Compound & Method & d$_{min}$(Y-N), central atom to ligand [Å] & r$_{max}$(Y–N), central atom to ligand [Å] & Intrinsic atomic orbital (IAO) charge of the central Y atom [e] & q(Y) of the central atom from Bader analysis [e] & Distance between the two central atoms [Å] \\
\hline
gaseous [Y(NMe2)3]2 & PBE0-D3(BJ) & 2.150 & 2.379 & 1.21 & 2.08 & 3.494 \\